Computed values

## RbCrSe<sub>2</sub> (rubidium chromium selenide) (P-3m1), (11-20) facet, 7.6 Å film
LDA results
calculated band gap: 0.00 eV